Calculated properties

formula	space group	theory	E_form [eV atom⁻¹]
cobalt sulfoantimonide	Pca21, no. 29	r2SCAN	-0.34